Simulation summary

crystal; case; theory; remark; initial-state chemical shift of the Ga 1s binding energy from its mean in the defect-free film [eV]; Ga 1s binding energy shift in the initial-state approximation, relative to the same atom without the defect [eV]
In-Ga-O in the amorphous phase (In:Ga at. ratio 1:5); "Ga atom (bonded to 4 O; 3.96 Å from the defect) at an O vacancy holding two H (charge 0; as two H on metals; the missing O was bonded to 3 Ga; nearest metals Ga at 2.0 Å, Ga at 2.1 Å, Ga at 2.5 Å, Ga at 3.4 Å and In at 3.5 Å)"; r²SCAN; "not checked against measurements; a learned potential made the glass; with the core hole its sign may differ"; -0.18; -0.36
amorphous 1:4:1 indium-gallium-zinc oxide; "Ga atom (bonded to 4 O; 2.56 Å from the defect) at an O vacancy (charge +2; the missing O was bonded to 2 Ga and 1 Zn; nearest metals Ga at 2.0 Å, Ga at 2.3 Å, Ga at 2.6 Å, Zn at 2.7 Å and In at 3.4 Å)"; r²SCAN; "not checked against measurements; a learned potential made the glass; includes a lasting rearrangement of the glass; without the cell's charged background, about 0.2 eV higher per unit of positive charge; with the core hole its sign may differ"; 0.57; 0.34